Simulation summary

compound	space group	functional	ρλ along the worst axis [×10⁻¹⁶ Ω m²]
Nb2Zn2Al	Cmmm, No. 65	r2SCAN	16.9